First-principles data

Within r2SCAN, YZr2Sn in Fm-3m is found to have a calculated E_gap of 0.00 eV. C2Hf3O in Immm was studied in r2SCAN, where its E_form equals -1.67 eV per atom. Within HSE06, In2MoO6 in P4_2/mnm is found to have a calculated smallest valence-to-conduction band separation at the same k-point of 2.40 eV and a density of 6.37 g cm⁻³. NTi3Tl in Pm-3m was studied in r2SCAN, from the optical spectrum, where its free-carrier plasma energy equals 1.08 eV. Ag6Al6Na in Immm was studied in r2SCAN, where its mean Al 2p3/2 core-level shift due to screening equals 0.02 eV. Within LDA, Cu2NaTe2 in P-3m1 is found to have a density of 6.14 g cm⁻³, a decomposition energy ΔEd (compound minus competing phases) of 13 meV per atom and a DOS at the Fermi level of 0.49 per eV per atom. Ba4Nb9O18Zr in I4/mmm was studied in r2SCAN, with independent particles, where its imaginary part of the film's refractive index at 365 nm equals 1.28 and its 365 nm refractive index (RI) of the film equals 2.00. Within r2SCAN+U, In2Mn2O7 in Fd-3m is found to have a magnetic moment per atom of 0.55 μ_B/atom.